Task: estimate the r2SCAN+rVV10//rev-vdW-DF2 result for the reaction NiCp(NO)* + O* → Ni(cyclo[CCHCHCHCH])(NO)* + OH* on Ni(111) (remark: the same calculation in rev-vdW-DF2 missed its lab check).
Answer: reaction barrier referenced to the separately adsorbed reactants 1.05 eV

Task: estimate the r2SCAN+rVV10 result for O₂/SiO₂ (single molecule on a pristine free-standing hexagonal bilayer) (at the transition state for permeation).
Answer: maximum guest harmonic frequency in the rigid-sheet approximation 1618 cm-1, ω_harm of the guest (2nd highest mode, fixed sheet) 220 cm-1, harmonic frequency of the adsorbate's 3rd highest mode (substrate held fixed) 215 cm-1, adsorbate harmonic frequency with the sheet frozen (4th highest mode) 194 cm-1 and adsorbate harmonic frequency with the sheet frozen (5th highest mode) 191 cm-1

Q: What does transition-state theory on optB88-vdW//r2SCAN+rVV10 give for the reaction [C6H13S]* + Ru(tmm)(CO)3 → [C6H13S]Ru(tmm)(CO)2* + CO (Ru(tmm)(CO)3 = tricarbonyl(trimethylenemethane)ruthenium) at a full inhibitor layer of hexanethiol (bound by HexSH → C6H13S* + ½ H2; 5.7 per nm²), less one molecule per cell, on clean (0001) facet of Ru (1.57 nm² supercell, gas pressure 10 Pa) (remark: not checked against measurements; from a constrained structure, not a true saddle; the final products' energy is unknown; with estimated vibrations)?
A: The log10 of the site-normalised net rate (s⁻¹) at 150 °C, parallel reactions not considered is -25.7, the log10 of the site-normalised net rate (s⁻¹) at 250 °C, parallel reactions not considered is -21.0 and the log10 of the site-normalised net rate (s⁻¹) at 350 °C, parallel reactions not considered is -17.8.

Q: What does DFT-r2SCAN give for Ta at the Σ3(110) twist GB in bcc Mo (substitutional at Mo site, 1.19 solute atoms/nm²) (remark: the solute's site lies off the boundary plane)?
A: The minimum Ta-Mo distance is 2.76 Å, the net Bader charge of the Ta solute atom is 0.61 e and the normal expansion relative to the clean grain boundary is 0.02 Å.

Q: What does HSE06 on r2SCAN+rVV10 geometries give for a 5-layer stack of WSe2 in AbA BcB AbA BcB CaC stacking (stacking listed bottom to top, anions in uppercase) (remark: not checked against measurements)?
A: The calculated energy gap is 1.64 eV.

Task: estimate the DFT-r2SCAN result for an In atom (bonded to 5 O; to 4 O without the defect; 3.65 Å from the defect) at an O vacancy holding one H (charge -1; as H on metal; the missing O was bonded to 1 In, 1 Ga and 1 Zn; nearest metals Zn at 1.6 Å, Ga at 2.1 Å, In at 2.7 Å, In at 3.6 Å and In at 3.7 Å) in amorphous InGaZnO4 of low density (5.24 g/cm³) (remark: such values missed their lab check, which had only other elements; a learned potential made the glass; metals trap two of the electrons, and in HSE06 such forms are almost never as stable as charge +1; includes a lasting rearrangement of the glass).
Answer: ¹¹⁵In nuclear quadrupole coupling constant (C_Q) 358 MHz and EFG asymmetry parameter η 0.42

Task: estimate the rev-vdW-DF2//r2SCAN+rVV10 result for the reaction F(g) → F(surface) on initially bare Cu(111), after adsorbing 9.1 F per nm² (0.66 nm² cell) (remark: r2SCAN+rVV10 missed its lab check).
Answer: integral reaction energy at this coverage, averaged from zero coverage -3.90 eV

Q: What does harmonic transition-state theory on r2SCAN+rVV10//rev-vdW-DF2 give for cleavage of CHCHC* into CHC* and CH* on PtSi(011) terminated by Si (axis convention b < a < c) (remark: the same calculation in rev-vdW-DF2 missed its lab check on barriers; the surface itself rearranges)?
A: The log10 kb (s⁻¹ per site, unit coverages) at 300 °C is 0.3.

Q: What does HSE06 + Boltzmann transport with a constant mean free path give for Sr3Al2Ge2 (space group Immm) (r2SCAN structure, axes a < b < c) (remark: not checked against measurements)?
A: The three-axis average of the transverse orbital MR at a field-mean free path product of 100 T nm is 0.57 %, the three-axis average of the transverse orbital MR at a field-mean free path product of 1000 T nm is 31 %, the orbital magnetoresistance with field parallel to current (average of three axes, B times mean free path = 100 T nm) is 0.23 % and the orbital magnetoresistance with field parallel to current (average of three axes, B times mean free path = 1000 T nm) is 9.4 %.

Task: estimate the ωB97M-V/SMD//B3LYP-D4 result for the aqueous cleavage of the Si-Si bond of SiH2(SiH3)-SiH3 (a cluster model of silicon) by HF (no further explicit waters, etchant at 1 mol/L, direct path with no adduct) (remark: this method missed its lab check).
Answer: Eel(reactant complex) − Eel(separated reactants) -5.5 kJ/mol, electronic energy of the transition state relative to the separated reactants (Si-F forms, Si-Si breaks and H transfer) 160.3 kJ/mol and electronic energy of the exit-channel complex relative to the separated-reactant asymptote -108.6 kJ/mol

Task: estimate the r2SCAN+rVV10 result for the band of the Si-H stretch of SiH3 bonded to Si (the lower in wavenumber of 2 such; one mode per cell) at the reacting site after the step SiH4(g) → SiH3* + H* (at an atom of a step's edge and the lower terrace's nearest (bare Si and bare C); with very narrow terraces) on otherwise H-covered 4H-SiC(000-1) with bilayer steps (2.6 nm² cell) (remark: the product may have lower forms).
Answer: d_avg of the bonds involved in the stretching mode 1.495 Å and Cartesian IFC between the bonded atoms in the bond direction 15.7 eV/Å²

Task: estimate the HISS result for V_O with added Cl near the a-HfO₂/a-In₂O₃ interface (within non-crystalline In₂O₃, 2.4 Å from interface no. 1) (remark: one site in one model; a lower structure may be missing; includes a wider rearrangement of the stack; not checked against measurements).
Answer: DFT reaction energy of passivation against Cl₂ molecules, EF at mid-gap in amorphous In₂O₃ (negative values exothermic) 0.81 eV and energy change on passivation from HCl, evolving 1/2 H₂, with the Fermi level at midgap of amorphous In₂O₃ (exothermic < 0) 1.82 eV

Task: estimate the HSE06 (relaxed in HSE06) result for a-In-Zn-O (In:Zn = 5:1) containing an H_i defect (structure 5, 174 atoms per cell) (remark: a learned potential made the glass; not checked against measurements; the RPA puts such levels lower in energy).
Answer: (+1/-1) transition level below the conduction band minimum (most stable site for each charge state, hydride only for charge -1) -1.23 eV and Ec − E(+1/-1), lowest-energy site for each charge state -0.72 eV

Task: estimate the r2SCAN+rVV10 result for one Ca atom on free-standing monolayer 1H-WS2 with two neighbouring empty S columns (at the transition state for passing through).
Answer: energy penalty for distorting the sheet 3.40 eV

Q: What does DFT-PBEsol give for HfO₂:(Al,Nb) in the polar Pca2₁ phase, on 12.5% and 12.5% of cation sites respectively (no applied stress, random alloy modelled by one Hf₂₄Al₄Nb₄O₆₄ SQS, single-domain, axis convention: 1 the longest axis, 3 parallel to P on the fluorite-referenced branch) (remark: not checked against measurements)?
A: The elastic constant C44 is 72 GPa, the elastic constant C55 is 45 GPa and the elastic constant C66 is 93 GPa.

Task: estimate the DFT-HSE06 result for polar orthorhombic (Pca21) ZrO2 with Sn on 3.12% of the cation sites and uncompensated vacancies on 3.12% of the O sites (stress-free, one quasi-random Zr31SnO62 cell, single domain, axis 1 the long one and 3 along the polarization as counted from fluorite) (remark: not checked against measurements).
Answer: elastic constant C11 320 GPa, elastic constant C22 368 GPa, elastic constant C33 360 GPa, elastic constant C23 118 GPa, elastic constant C13 90 GPa and elastic constant C12 120 GPa

Q: What does r2SCAN + T-matrix and Boltzmann transport give for substitutional Ta on the Ge site in zinc blende Ge₀.₅Si₀.₅ (ordered model, q = -1, spin moment 2 μB, without phonon-carrier scattering) (remark: this method missed its lab check on dopants that give free carriers; leaves out scattering by the defect's spin or reorientation; the real, disordered material conducts heat much less well)?
A: The defect concentration for a 10% reduction in lattice thermal conductivity at 300 K is 1.3e+18 cm^-3 and the defect concentration for a 50% reduction in lattice thermal conductivity at 300 K is 2.6e+19 cm^-3.

Q: What does PBEsol on r2SCAN geometries give for vacancy-mediated Zn diffusion in Ti₅Si₃ (space group No. 193) (substitutional on the Ti site, paired with V_Ti) (remark: not checked against measurements)?
A: The binding energy of the solute–vacancy pair (positive values mean binding) is 0.26 eV.

Task: estimate the scalar-relativistic PBE0 result for an isolated neutral He–Pd atom pair (collision: head-on, energy: CM frame, electronic state: lowest found) (remark: not checked against measurements).
Answer: minimum approach distance at an energy of 1 eV 1.482 Å, minimum approach distance at an energy of 3 eV 1.291 Å, minimum approach distance at an energy of 10 eV 1.068 Å, minimum approach distance at an energy of 30 eV 0.852 Å, minimum approach distance at an energy of 100 eV 0.621 Å and minimum approach distance at an energy of 300 eV 0.4405 Å

Q: What does ωB97X-D3(BJ) give for gaseous Hf(NCO)3 (name: tris(isocyanato)hafnium)?
A: The E_ZPE is 1.071 eV.

Task: estimate the r2SCAN molecular dynamics result for the recoil ejection of Ge from the surface of p(2×2)-reconstructed clean Ge(100) with buckled dimers (kick along the outward normal to the Ge atom, which has 4 Ge-Ge bonds to the surface and lies 1.62 Å below the highest atom, 1.28 nm² cell at 0 K, one trajectory after a recoil of 9.06 eV).
Answer: PE gain (t = 102.8 fs) 5.49 eV, PE gain (t = 125.41 fs) 6.22 eV, PE gain (t = 152.13 fs) 6.81 eV, PE gain (t = 189.4 fs) 7.30 eV and PE gain (t = 237.26 fs) 7.54 eV

Q: What does DD-PBE0 give for a-In-Ga-Zn-O (In:Ga:Zn = 1:2:1) containing an H_i defect (remark: a learned potential made the glass; not checked against measurements; only 14 of 32 sites gave a value; in r2SCAN it would probably ionise first at some sites; a larger cell would probably lower r2SCAN's barrier at some sites)?
A: The σ(Em,min) over sites, metal-bound H → OH, q = -1 is 0.34 eV.

Task: estimate the a mean-field microkinetic model on optB88-vdW//rev-vdW-DF2 (worse than guessing on published processes) result for thermal ABC-type ALD of NiSi₂ (A = Ni(CH₂CHCH₂)₂, B = SiH₄, C = H₂) on Si-terminated NiSi₂(111) (doses: 10 Pa for 2 s then 100 Pa for 10 s then 100 Pa for 10 s, with 5 s purges) (remark: this model missed its lab check; growth from the precursor alone may be false; the model has no sink for the precursor's carbon, so any that stays limits growth; saturation is unsure, as dense layers rebuild the surface; self-limited growth, off the film's composition, with solid C favoured; not yet steady).
Answer: net growth per cycle of nickel at a deposition temperature of 200 °C 0.20 atoms/nm² and net growth per cycle of silicon at a deposition temperature of 200 °C 0.070 atoms/nm²

Task: estimate the DFT-r2SCAN result for an O atom (bonded to 2 In, 1 Ga and 1 Zn at 1.85 to 2.21 Å) in amorphous phase of In-Ga-Zn-O with 4:2:3 cation stoichiometry (quenched structure 5, no defects) (remark: such values missed their lab check; a learned potential made the glass).
Answer: NQCC C_Q for ¹⁷O 2.49 MHz and EFG asymmetry parameter η 0.77